{"formula": "gaseous HfCl(OH)", "case": "name: chloro(hydroxo)hafnium", "xc": "PBE0-D3(BJ)//ωB97X-D3(BJ)", "remark": "not checked against measurements; the spin-orbit correction may lower a closed shell slightly too much", "vertical ionization energy [eV]": 7.45, "adiabatic ionization energy [eV]": 6.84, "vertical electron affinity [eV]": 0.76, "adiabatic electron affinity [eV]": 0.84}
{"formula": "gaseous SiMe2(NEtMe)", "case": "name: (ethylmethylamido)dimethylsilicon", "xc": "CCSD(T)//ωB97X-D3(BJ)", "remark": "not checked against measurements", "vertical ionization energy [eV]": 6.31, "adiabatic ionization energy [eV]": 5.37, "vertical electron affinity [eV]": 0.28, "adiabatic electron affinity [eV]": 0.91, "anion vertical detachment energy [eV]": 1.65}